DFT results

Q: What does r²SCAN+rVV10, against HSE06's band edges give for a sulfur-on-chlorine substitution in orthorhombic KCdCl<sub>3</sub> [Pnma, No. 62]?
A: The depth ΔE of the deepest defect level from the closer of E<sub>c</sub> and E<sub>v</sub> is 1.93 eV, the donor ionisation energy (E<sub>C</sub> − E<sub>D</sub>) is 3.60 eV and the height of the impurity acceptor level above the valence-band edge is 1.93 eV.

Task: estimate the r²SCAN, against HSE06's band edges result for a lithium-on-beryllium substitution in tetragonal ZnBeS<sub>2</sub> [P-4m2, No. 115].
Answer: depth ΔE of the deepest defect level from the closer of E<sub>c</sub> and E<sub>v</sub> 0.32 eV and acceptor transition level of the dopant relative to the valence-band maximum 0.32 eV